First-principles data

formula  space group  theory  result
LaAu$_{3}$(CN)$_{6}$·3H$_{2}$O  P6$_{3}$/mcm  r2SCAN+rVV10  N NQCC (absolute value) 3.35 MHz; highest pure quadrupole resonance frequency of nitrogen 2.58 MHz; V$_{zz}$(H) 3.74 ×10²¹ V/m²; EFG asymmetry parameter η at the H site 0.14; H NQCC (absolute value) 0.258 MHz; highest pure quadrupole resonance frequency of hydrogen 0.203 MHz
ordered Ba$_{0.5}$Sr$_{0.5}$Al  Amm2  r²SCAN  Sr NQCC (absolute value) 11.9 MHz; highest pure quadrupole resonance frequency of strontium 1.99 MHz
CaCu3Al2  Cmcm  r²SCAN  Al NQCC (absolute value) 3.57 MHz; highest pure quadrupole resonance frequency of aluminum 0.990 MHz
ZrMn$_{2}$Ni$_{9}$  P4/mmm  r²SCAN  Mn NQCC (absolute value) 2.18 MHz; highest pure quadrupole resonance frequency of manganese 0.653 MHz
SrSO$_{3}$  Pnma  r²SCAN  S NQCC (absolute value) 34.2 MHz; highest pure quadrupole resonance frequency of sulfur 17.1 MHz
BaCuAg  P$\bar{6}$m2  r²SCAN  Cu NQCC (absolute value) 24.7 MHz; highest pure quadrupole resonance frequency of copper 12.4 MHz; V$_{zz}$(Ag) 9.53 ×10²¹ V/m²; EFG asymmetry parameter η at the Ag site 0.00
BaPtIn  C2/m  r²SCAN  In NQCC (absolute value) 236 MHz; highest pure quadrupole resonance frequency of indium 37.9 MHz
HfPdAg  P4/nmm  r²SCAN  Pd NQCC (absolute value) 111 MHz; highest pure quadrupole resonance frequency of palladium 33.4 MHz; V$_{zz}$(Ag) -5.00 ×10²¹ V/m²; EFG asymmetry parameter η at the Ag site 0.00
ZrTaFeRu  P4mm  r²SCAN  Ru NQCC (absolute value) 6.89 MHz; highest pure quadrupole resonance frequency of ruthenium 2.07 MHz
CaNiRhO$_{4}$  C2/c  r2SCAN+U  Ni NQCC (absolute value) 24.1 MHz; highest pure quadrupole resonance frequency of nickel 13.1 MHz; V$_{zz}$(Rh) -11.6 ×10²¹ V/m²; EFG asymmetry parameter η at the Rh site 0.30
K2HfCl8  C2/m  r2SCAN+rVV10  Hf NQCC (absolute value) 157 MHz; highest pure quadrupole resonance frequency of hafnium 31.9 MHz
V$_{2}$W$_{6}$Al  C2/m  r²SCAN  Al NQCC (absolute value) 2.05 MHz; highest pure quadrupole resonance frequency of aluminum 0.570 MHz
CoInGa$_{2}$O$_{6}$  C2/c  r2SCAN+U  In NQCC (absolute value) 119 MHz; highest pure quadrupole resonance frequency of indium 19.8 MHz; V$_{zz}$(Ga) -2.87 ×10²¹ V/m²; EFG asymmetry parameter η at the Ga site 0.37; Ga NQCC (absolute value) 11.9 MHz; highest pure quadrupole resonance frequency of gallium 6.07 MHz
Y$_{8}$RuGa$_{2}$  C2/m  r²SCAN  Ga NQCC (absolute value) 13.7 MHz; highest pure quadrupole resonance frequency of gallium 7.04 MHz
ULa2Rb2S6  C2/m  r2SCAN+rVV10  La NQCC (absolute value) 41.5 MHz; highest pure quadrupole resonance frequency of lanthanum 8.90 MHz
C$_{2}$H$_{8}$Br$_{3}$CuNO  P$\bar{1}$  r2SCAN+rVV10  Cu NQCC (absolute value) 65.0 MHz; highest pure quadrupole resonance frequency of copper 32.7 MHz; V$_{zz}$(O) -17.2 ×10²¹ V/m²; EFG asymmetry parameter η at the O site 0.82; O NQCC (absolute value) 10.6 MHz; highest pure quadrupole resonance frequency of oxygen 2.90 MHz